First-principles data

AuAlSe2 [I-42d] | HSE | calculated smallest direct gap: 1.146 eV
HfTiSe2Te2 [P3m1], +2% biaxial strain in the (0001) plane, other dimensions held | r2SCAN-L | calculated band gap: 0.0 eV